When a surface W atom (bonded to H and 10 W, and to 2 C of the adsorbate; 0.1 Å above the adsorbate-free surface's top heavy atom) beside reacted acetic acid (split into C2H4O (on W) and O (on W)) on bare W(110) slab (adsorbate coverage of 0.88 per nm²) is calculated with RPBE ΔSCF on r2SCAN+rVV10 geometries (remark: its lab check passed, but had no case like this; other products may be lower), the W 4f7/2 core-level binding energy relative to E_F (calibrated against one experimental peak) is 31.26 eV and the tungsten 4f7/2 core-electron binding energy shift (ΔCEBE) from the same level in the substrate is -0.13 eV.
We ran DFT (LDA) on Hf₀.₅Zr₀.₅O₂ (polar orthorhombic, Pca2_1) co-doped with Gd on 6.25% and Ce on 3.12% of cation sites, with charge-compensating vacancies on 1.56% of the O sublattice (σ = 0, Zr₁₅Hf₁₄Gd₂CeO₆₃ SQS (one configuration), homogeneous P reversal through Pbcm, O anions traversing the metal planes) (remark: the same calculation in r2SCAN+rVV10 missed its lab check; real films switch at far lower fields) and found that its ideal coercive field from the steepest point of the switching energy profile, forward is 16.0 MV/cm and its intrinsic switching field from the maximum slope of the energy path, backward is 20.6 MV/cm.
When gaseous InH2I (name: dihydridoiodoindium) is calculated with ωB97M-V without VV10//ωB97X-D3(BJ) (remark: not checked against measurements), the orientationally averaged static electronic polarizability is 11.0 Å³.
We ran r2SCAN-D4//ωB97X-D3(BJ) on the fragmentation of an isolated IrCl(CO)₃ molecule into IrCl(CO)₂⁻ and CO upon electron attachment (remark: not checked against measurements) and found that its reaction threshold energy from thermochemistry at 0 K is -0.60 eV.